{"formula": "Ag4AuBa10", "sg": "#166", "xc": "r2SCAN meta-GGA", "DOS spin polarization at EF [%]": 12}
{"formula": "Y4RhSn", "sg": "C2/c", "xc": "r2SCAN meta-GGA", "DOS spin polarization at EF [%]": -15}
{"formula": "Br8CsK2Os", "sg": "#10", "xc": "r2SCAN+rVV10", "DOS spin polarization at EF [%]": 20}
{"formula": "CoCsS3U", "sg": "#63", "xc": "r2SCAN+rVV10", "DOS spin polarization at EF [%]": -100}
{"formula": "FeNiRh4In2", "sg": "P4/mmm", "xc": "r2SCAN meta-GGA", "DOS spin polarization at EF [%]": -37}
{"formula": "BaSr2Zn2", "sg": "#12", "xc": "r2SCAN meta-GGA", "DOS spin polarization at EF [%]": 18}
{"formula": "La4SnSi", "sg": "P21/m", "xc": "r2SCAN meta-GGA", "DOS spin polarization at EF [%]": -24}
{"formula": "As3La8P4", "sg": "#12", "xc": "r2SCAN+rVV10", "DOS spin polarization at EF [%]": -2}
{"formula": "Os4P12U", "sg": "#204", "xc": "r2SCAN meta-GGA", "DOS spin polarization at EF [%]": 86}
{"formula": "N3PuW", "sg": "#161", "xc": "r2SCAN meta-GGA", "DOS spin polarization at EF [%]": 95}